| Crystal | Symmetry | Method | Computed energy band gap [eV] | experiment |
|---|---|---|---|---|
| BiAsTeSeS | R3m | rev-vdW-DF2 | 0.34 | - |
| Li2O | Pn-3m | DD-r2SCANH | 6.06 | Li2O (Fm-3m): band gap 8.0 eV (single crystal) |